Calculated properties

Compound, Symmetry, Case, Method, Result
PbSc2Te4, C2/m, "temperature: 300, carriers: electrons, doping: 19", r2SCAN, "μe (AMSET, 300 K, second-best axis) 50 cm²/Vs; fraction of electron scattering due to polar phonons in the pure crystal at 300 K 98 %; 1/τ_POP (electrons, pure crystal, 300 K) 76.1 per ps; μe (n = 10¹⁹ cm⁻³, 300 K, AMSET) 54 cm²/Vs; electrical conductivity σ calculated with AMSET for 10¹⁹ cm⁻³ electron doping at 300 K 86 S/cm; peak n-type thermoelectric power factor S²σ at 300 K along the most favorable axis, from AMSET 14.1 μW/(cm K²)"
ordered Sr0.2Ca0.8O, "I4/m, no. 87", "temperature: 300, carriers: electrons, doping: 19", r2SCAN, "μe (AMSET, 300 K, second-best axis) 48 cm²/Vs; fraction of electron scattering due to polar phonons in the pure crystal at 300 K 98 %; 1/τ_POP (electrons, pure crystal, 300 K) 60.8 per ps; μe (n = 10¹⁹ cm⁻³, 300 K, AMSET) 67 cm²/Vs; electrical conductivity σ calculated with AMSET for 10¹⁹ cm⁻³ electron doping at 300 K 107 S/cm; peak n-type thermoelectric power factor S²σ at 300 K along the most favorable axis, from AMSET 19.9 μW/(cm K²)"
Cu2ZnGeTe2S2, "C2, no. 5", "temperature: 300, carriers: electrons, doping: 19", r2SCAN, "μe (AMSET, 300 K, second-best axis) 1410 cm²/Vs; fraction of electron scattering due to polar phonons in the pure crystal at 300 K 93 %; 1/τ_POP (electrons, pure crystal, 300 K) 8.4 per ps; μe (n = 10¹⁹ cm⁻³, 300 K, AMSET) 353 cm²/Vs; electrical conductivity σ calculated with AMSET for 10¹⁹ cm⁻³ electron doping at 300 K 565 S/cm; peak n-type thermoelectric power factor S²σ at 300 K along the most favorable axis, from AMSET 13.0 μW/(cm K²)"
calcite LuBO3, -, "temperature: 300, carriers: electrons, doping: 19", r2SCAN, "μe (AMSET, 300 K, second-best axis) 31 cm²/Vs; fraction of electron scattering due to polar phonons in the pure crystal at 300 K 98 %; 1/τ_POP (electrons, pure crystal, 300 K) 111.1 per ps; μe (n = 10¹⁹ cm⁻³, 300 K, AMSET) 47 cm²/Vs; electrical conductivity σ calculated with AMSET for 10¹⁹ cm⁻³ electron doping at 300 K 76 S/cm; peak n-type thermoelectric power factor S²σ at 300 K along the most favorable axis, from AMSET 3.2 μW/(cm K²)"
MgAl2Te4, "I-4, no. 82", "temperature: 300, carriers: electrons, doping: 19", r2SCAN, "μe (AMSET, 300 K, second-best axis) 66 cm²/Vs; fraction of electron scattering due to polar phonons in the pure crystal at 300 K 94 %; 1/τ_POP (electrons, pure crystal, 300 K) 34.9 per ps; μe (n = 10¹⁹ cm⁻³, 300 K, AMSET) 45 cm²/Vs; electrical conductivity σ calculated with AMSET for 10¹⁹ cm⁻³ electron doping at 300 K 71 S/cm; peak n-type thermoelectric power factor S²σ at 300 K along the most favorable axis, from AMSET 13.4 μW/(cm K²)"
ordered CdTe0.25Se0.75, "P-43m, no. 215", "temperature: 300, carriers: electrons, doping: 18", r2SCAN, "μe (AMSET, 300 K, second-best axis) 581 cm²/Vs; fraction of electron scattering due to polar phonons in the pure crystal at 300 K 97 %; 1/τ_POP (electrons, pure crystal, 300 K) 29.4 per ps; carrier mobility at 300 K for n-type doping of 10¹⁸ cm⁻³, calculated with AMSET 706 cm²/Vs; AMSET-calculated conductivity σ at ne = 10¹⁸ cm⁻³ and 300 K 113 S/cm; peak n-type thermoelectric power factor S²σ at 300 K along the most favorable axis, from AMSET 5.3 μW/(cm K²)"